Calculated properties

DFT (r2SCAN) gives a complex of Te replacing As and a Ga vacancy defect in zinc-blende GaAs (space group F$\bar{4}$3m, no. 216) (in its lowest form at each charge) (remark: the spin is unsure) a lowest principal elastic dipole moment at charge 0 (positive sign: defect expands the lattice) of -3.1 eV, a P$_2$ (q = 0), elastic dipole tensor eigenvalue with P$_1$ ≤ P$_2$ ≤ P$_3$ (positive for expansion) of -3.1 eV and a largest principal value of the elastic dipole tensor in charge state 0 (positive for lattice expansion) of 1.7 eV.

DD-r2SCAN predicts that a complex of Ca replacing Ga and F replacing O in beta-Ga$_2$O$_3$ (space group C2/m, no. 12) (in its lowest form at each charge) (remark: not checked against measurements) has a lowest principal elastic dipole moment at charge 0 (positive sign: defect expands the lattice) of 13.1 eV, a P$_2$ (q = 0), elastic dipole tensor eigenvalue with P$_1$ ≤ P$_2$ ≤ P$_3$ (positive for expansion) of 14.9 eV and a largest principal value of the elastic dipole tensor in charge state 0 (positive for lattice expansion) of 18.5 eV.

DD-r2SCAN gives La on Ca's site next to La on Ca's site in CaF2 (space group Fm-3m) (in its lowest form at each charge) (remark: the pair may not be bound; not checked against measurements) a lowest principal value of the defect elastic dipole, q = +2, Fermi energy at the valence-band maximum (expansion positive) of 13.9 eV, a median eigenvalue of P$_{ij}$ for q = +2 and E$_F$ = E$_v$ (positive = lattice expansion) of 14.2 eV and a largest elastic dipole eigenvalue at charge +2, Fermi energy at the valence-band maximum (positive if the lattice expands) of 14.4 eV.

DD-r2SCAN gives a complex of Mg replacing Si and S replacing C in 4H-SiC (in its lowest form at each charge) (remark: not checked against measurements) a lowest principal elastic dipole moment at charge 0 (positive sign: defect expands the lattice) of 15.2 eV, a P$_2$ (q = 0), elastic dipole tensor eigenvalue with P$_1$ ≤ P$_2$ ≤ P$_3$ (positive for expansion) of 26.5 eV and a largest principal value of the elastic dipole tensor in charge state 0 (positive for lattice expansion) of 26.5 eV.

DD-r2SCAN gives a complex of Be replacing Ga and Ca replacing Ga in wurtzite GaN (space group P6$_3$mc, no. 186) (in its lowest form at each charge) (remark: the pair may not be bound; not checked against measurements) a lowest principal value of the defect elastic dipole, q = -2, Fermi energy at the valence-band maximum (expansion positive) of 5.7 eV, a median eigenvalue of P$_{ij}$ for q = -2 and E$_F$ = E$_v$ (positive = lattice expansion) of 6.7 eV and a largest elastic dipole eigenvalue at charge -2, Fermi energy at the valence-band maximum (positive if the lattice expands) of 7.5 eV.

DFT (r2SCAN) predicts that a N interstitial defect in theta-Al$_2$O$_3$ (in the lowest form on its migration path) (remark: not checked against measurements) has a lowest principal value of the defect elastic dipole, q = -1, Fermi energy at the valence-band maximum (expansion positive) of 4.8 eV, a median eigenvalue of P$_{ij}$ for q = -1 and E$_F$ = E$_v$ (positive = lattice expansion) of 10.2 eV and a largest elastic dipole eigenvalue at charge -1, Fermi energy at the valence-band maximum (positive if the lattice expands) of 21.3 eV.

hybrid DFT (HSE06) predicts that a complex of Ga replacing Mg and Ti replacing Mg in B1 MgO (in its lowest form at each charge) (remark: the supercell may bias an open shell's anisotropy; not checked against measurements) has a lowest principal value of the defect elastic dipole, q = +1, Fermi energy at the valence-band maximum (expansion positive) of 2.4 eV, a median eigenvalue of P$_{ij}$ for q = +1 and E$_F$ = E$_v$ (positive = lattice expansion) of 2.8 eV and a largest elastic dipole eigenvalue at charge +1, Fermi energy at the valence-band maximum (positive if the lattice expands) of 5.0 eV.

DD-r2SCAN predicts that a complex of substitutional In and substitutional N in diamond-cubic Ge (in its lowest form at each charge) has a lowest principal value of the defect elastic dipole, q = -1, Fermi energy at the valence-band maximum (expansion positive) of -6.6 eV, a median eigenvalue of P$_{ij}$ for q = -1 and E$_F$ = E$_v$ (positive = lattice expansion) of -4.5 eV and a largest elastic dipole eigenvalue at charge -1, Fermi energy at the valence-band maximum (positive if the lattice expands) of -4.5 eV.